DFT results

## Be₃Hg₂ZnSe₆ [No. 156]
PBEsol results
remark: without LO-TO splitting
top zone-centre optical mode: 548 cm^-1

## Ag₃ZrF₇ [No. 8]
PBEsol results
calculated minimum direct band gap: 1.535 eV